DFT results

[r2SCAN+rVV10] BaBiS2F (Pmn21): theoretical bandgap = 1.26 eV
[r2SCAN+rVV10] Cu2Ta2Se5 (Cmcm): ρ_calc = 8.22 g/cc, ΔE vs. competing phases = 164 meV atom⁻¹, atomisation energy per atom = 4.83 eV atom⁻¹, total DOS at the Fermi energy = 0.44 per eV per atom
[r2SCAN+rVV10] LaSc2NbS6 (Cmcm): ρ_calc = 3.76 g/cc, ΔE vs. competing phases = 79 meV atom⁻¹, atomisation energy per atom = 5.83 eV atom⁻¹
[PET-MAD, harmonic, on a structure that the potential relaxed and DFT didn't] Ag2CuSbO4 (P21/c): lowest zone-center optical phonon frequency (MLIP, imaginary shown as negative) = 62 1/cm, highest zone-centre mode wavenumber from an ML force field neglecting LO/TO splitting = 748 1/cm, phonon ω_min over cell-doubling q (ML potential, < 0 if imaginary) = 31 1/cm, wavenumber of the largest imaginary mode from a machine-learned force field (written as negative, 0 if absent) = 0 1/cm, maximum phonon frequency (machine-learning potential) = 752 1/cm, first moment of the normalised phonon DOS from a machine-learned potential = 287 1/cm
[r²SCAN] SrSiB2O6 (P1): formation energy per atom = -2.92 eV atom⁻¹
[HSE] MgReN3 (Cmme): theoretical lowest direct bandgap = 1.48 eV
[r²SCAN] Sr2C3 (C2/m): ρ_calc = 4.03 g/cc, atomisation energy per atom = 5.46 eV atom⁻¹
[r²SCAN] Cu2RuO6 (P42/mnm): ρ_calc = 6.09 g/cc, ΔE vs. competing phases = 78 meV atom⁻¹, atomisation energy per atom = 4.14 eV atom⁻¹, total DOS at the Fermi energy = 0.18 per eV per atom
[HSE] Na2RuO4 (Fddd): theoretical bandgap = 2.38 eV
[r²SCAN] MoAl5 (P6322), (21-30) surface: surface energy = 1.66 J/m²
[r²SCAN] MgAlGeN3 (Pna21): formation energy per atom = -1.02 eV atom⁻¹
[r2SCAN+rVV10] La2ZnRhSe6 (P-1): total magnetic moment per atom = 0.00 μ_B/atom
[r2SCAN+rVV10] CuSnCl3 (R-3c), (11-20) surface plane (remark: perhaps lowered by a distortion): surface energy = 0.19 J/m²
[r2SCAN+rVV10] ZnTi2GeS6 (Pm): formation energy per atom = -1.12 eV atom⁻¹
[r²SCAN] Ti3Mo2C3N2 (R-3m): atomic volume = 9.9 Å³/atom
[r²SCAN] delafossite CuCoO2 (R-3m): total magnetic moment per atom = 0.00 μ_B/atom